With r2SCAN, we obtain for La5IrIn (P4/mmm) an average atomic basin volume of lanthanum from Bader analysis of 28.1 Å^3, an average atomic basin volume of iridium from Bader analysis of 35.4 Å^3 and an average atomic basin volume of indium from Bader analysis of 42.9 Å^3.
Calculations on Ca2O8Rh3Sr (No. 160) with r2SCAN yield an average atomic basin volume of strontium from Bader analysis of 18.9 Å^3, an average atomic basin volume of calcium from Bader analysis of 12.7 Å^3, an average atomic basin volume of rhodium from Bader analysis of 12.7 Å^3 and an average atomic basin volume of oxygen from Bader analysis of 13.2 Å^3.
Calculations on BiTi2Zr (No. 63) with r2SCAN yield an average atomic basin volume of zirconium from Bader analysis of 18.6 Å^3, an average atomic basin volume of titanium from Bader analysis of 16.2 Å^3 and an average atomic basin volume of bismuth from Bader analysis of 32.5 Å^3.
With r2SCAN, we obtain for CaPd2Sn2 (C2/m) an average atomic basin volume of calcium from Bader analysis of 15.4 Å^3, an average atomic basin volume of palladium from Bader analysis of 23.8 Å^3 and an average atomic basin volume of tin from Bader analysis of 25.6 Å^3.
With r2SCAN+U, we obtain for CuHgMn2O6 (No. 12) an average atomic basin volume of copper from Bader analysis of 11.8 Å^3, an average atomic basin volume of mercury from Bader analysis of 20.5 Å^3, an average atomic basin volume of manganese from Bader analysis of 6.7 Å^3 and an average atomic basin volume of oxygen from Bader analysis of 13.1 Å^3.
With r2SCAN+rVV10, we obtain for rocksalt TeY (No. 225) an average atomic basin volume of yttrium from Bader analysis of 17.3 Å^3 and an average atomic basin volume of tellurium from Bader analysis of 40.5 Å^3.
With r2SCAN+rVV10, we obtain for Mn12Rb7Sb12 (No. 12) an average atomic basin volume of rubidium from Bader analysis of 29.4 Å^3, an average atomic basin volume of manganese from Bader analysis of 16.5 Å^3 and an average atomic basin volume of antimony from Bader analysis of 42.6 Å^3.
Calculations on ScY7 (No. 225) with r2SCAN yield an average atomic basin volume of yttrium from Bader analysis of 31.4 Å^3 and an average atomic basin volume of scandium from Bader analysis of 36.9 Å^3.
With r2SCAN, we obtain for Ca5Pd2Si (I4/mcm) an average atomic basin volume of calcium from Bader analysis of 16.7 Å^3, an average atomic basin volume of palladium from Bader analysis of 36.9 Å^3 and an average atomic basin volume of silicon from Bader analysis of 52.6 Å^3.
Calculations on Cu3Ta4 (No. 191) with r2SCAN yield an average atomic basin volume of tantalum from Bader analysis of 16.4 Å^3 and an average atomic basin volume of copper from Bader analysis of 13.5 Å^3.
With r2SCAN, we obtain for Ga2Mg2N4Sr (No. 8) an average atomic basin volume of strontium from Bader analysis of 16.6 Å^3, an average atomic basin volume of magnesium from Bader analysis of 5.2 Å^3, an average atomic basin volume of gallium from Bader analysis of 10.0 Å^3 and an average atomic basin volume of nitrogen from Bader analysis of 17.1 Å^3.
Calculations on Cl15FeZr6 (No. 229) with r2SCAN+rVV10 yield an average atomic basin volume of iron from Bader analysis of 20.6 Å^3, an average atomic basin volume of zirconium from Bader analysis of 13.0 Å^3 and an average atomic basin volume of chlorine from Bader analysis of 28.5 Å^3.
Calculations on PdRhZn6 (No. 123) with r2SCAN yield an average atomic basin volume of rhodium from Bader analysis of 17.5 Å^3, an average atomic basin volume of palladium from Bader analysis of 17.4 Å^3 and an average atomic basin volume of zinc from Bader analysis of 12.4 Å^3.
Calculations on GaMg14Ni (No. 38) with r2SCAN yield an average atomic basin volume of magnesium from Bader analysis of 13.4 Å^3, an average atomic basin volume of nickel from Bader analysis of 47.8 Å^3 and an average atomic basin volume of gallium from Bader analysis of 43.6 Å^3.
Calculations on K2NpTe4Y (No. 10) with r2SCAN+rVV10 yield an average atomic basin volume of potassium from Bader analysis of 22.3 Å^3, an average atomic basin volume of yttrium from Bader analysis of 16.8 Å^3, an average atomic basin volume of neptunium from Bader analysis of 23.9 Å^3 and an average atomic basin volume of tellurium from Bader analysis of 50.5 Å^3.
With r2SCAN+rVV10, we obtain for Mn2TaTe3 (No. 11) an average atomic basin volume of manganese from Bader analysis of 13.8 Å^3, an average atomic basin volume of tantalum from Bader analysis of 17.0 Å^3 and an average atomic basin volume of tellurium from Bader analysis of 36.0 Å^3.
Calculations on AuPtZn2 (No. 65) with r2SCAN yield an average atomic basin volume of platinum from Bader analysis of 19.1 Å^3, an average atomic basin volume of gold from Bader analysis of 18.6 Å^3 and an average atomic basin volume of zinc from Bader analysis of 10.8 Å^3.
Calculations on AsCaIrO6 (No. 163) with r2SCAN yield an average atomic basin volume of calcium from Bader analysis of 12.3 Å^3, an average atomic basin volume of iridium from Bader analysis of 11.6 Å^3, an average atomic basin volume of arsenic from Bader analysis of 6.0 Å^3 and an average atomic basin volume of oxygen from Bader analysis of 13.4 Å^3.
Calculations on CCsO3Tl (No. 12) with r2SCAN yield an average atomic basin volume of cesium from Bader analysis of 37.5 Å^3, an average atomic basin volume of thallium from Bader analysis of 35.6 Å^3, an average atomic basin volume of carbon from Bader analysis of 3.7 Å^3 and an average atomic basin volume of oxygen from Bader analysis of 16.5 Å^3.
With r2SCAN, we obtain for O12TeYb6 (No. 148) an average atomic basin volume of ytterbium from Bader analysis of 12.2 Å^3, an average atomic basin volume of tellurium from Bader analysis of 8.7 Å^3 and an average atomic basin volume of oxygen from Bader analysis of 13.6 Å^3.
With r2SCAN, we obtain for BLa2Rh6Sn (No. 166) an average atomic basin volume of lanthanum from Bader analysis of 21.4 Å^3, an average atomic basin volume of rhodium from Bader analysis of 19.3 Å^3, an average atomic basin volume of tin from Bader analysis of 20.5 Å^3 and an average atomic basin volume of boron from Bader analysis of 6.1 Å^3.
Calculations on Li2TaNbSe4 (P-6m2) with r2SCAN yield an average atomic basin volume of lithium from Bader analysis of 3.6 Å^3, an average atomic basin volume of tantalum from Bader analysis of 15.0 Å^3, an average atomic basin volume of niobium from Bader analysis of 14.8 Å^3 and an average atomic basin volume of selenium from Bader analysis of 27.0 Å^3.
Calculations on CsHg2Pb2Rb3 (No. 6) with r2SCAN yield an average atomic basin volume of cesium from Bader analysis of 45.0 Å^3, an average atomic basin volume of rubidium from Bader analysis of 35.5 Å^3, an average atomic basin volume of mercury from Bader analysis of 43.9 Å^3 and an average atomic basin volume of lead from Bader analysis of 57.6 Å^3.
With r2SCAN, we obtain for AsPdYb (No. 189) an average atomic basin volume of ytterbium from Bader analysis of 15.2 Å^3, an average atomic basin volume of palladium from Bader analysis of 19.9 Å^3 and an average atomic basin volume of arsenic from Bader analysis of 22.0 Å^3.
Calculations on MoTi (No. 38) with r2SCAN yield an average atomic basin volume of titanium from Bader analysis of 11.6 Å^3 and an average atomic basin volume of molybdenum from Bader analysis of 20.2 Å^3.
With r2SCAN, we obtain for P2Pd8Zn3 (No. 65) an average atomic basin volume of palladium from Bader analysis of 17.0 Å^3, an average atomic basin volume of zinc from Bader analysis of 11.7 Å^3 and an average atomic basin volume of phosphorus from Bader analysis of 12.8 Å^3.
With r2SCAN, we obtain for AlHO3Sr2 (No. 107) an average atomic basin volume of strontium from Bader analysis of 16.5 Å^3, an average atomic basin volume of aluminum from Bader analysis of 3.4 Å^3, an average atomic basin volume of oxygen from Bader analysis of 14.0 Å^3 and an average atomic basin volume of hydrogen from Bader analysis of 12.0 Å^3.
With r2SCAN, we obtain for In2NiSc (No. 139) an average atomic basin volume of scandium from Bader analysis of 11.8 Å^3, an average atomic basin volume of nickel from Bader analysis of 16.7 Å^3 and an average atomic basin volume of indium from Bader analysis of 23.6 Å^3.
Calculations on C19H15NO5 (P-1) with r2SCAN+rVV10 yield an average atomic basin volume of carbon from Bader analysis of 9.7 Å^3, an average atomic basin volume of hydrogen from Bader analysis of 6.3 Å^3, an average atomic basin volume of oxygen from Bader analysis of 15.9 Å^3 and an average atomic basin volume of nitrogen from Bader analysis of 11.1 Å^3.
With r2SCAN+rVV10, we obtain for NaInSn2I6 (R3) an average atomic basin volume of sodium from Bader analysis of 10.4 Å^3, an average atomic basin volume of indium from Bader analysis of 32.3 Å^3, an average atomic basin volume of tin from Bader analysis of 25.2 Å^3 and an average atomic basin volume of iodine from Bader analysis of 52.2 Å^3.
Calculations on CdZrBr6 (P-31c) with r2SCAN+rVV10 yield an average atomic basin volume of cadmium from Bader analysis of 16.7 Å^3, an average atomic basin volume of zirconium from Bader analysis of 12.7 Å^3 and an average atomic basin volume of bromine from Bader analysis of 36.2 Å^3.
With r2SCAN, we obtain for In9La2Sr (No. 123) an average atomic basin volume of strontium from Bader analysis of 19.1 Å^3, an average atomic basin volume of lanthanum from Bader analysis of 23.9 Å^3 and an average atomic basin volume of indium from Bader analysis of 29.0 Å^3.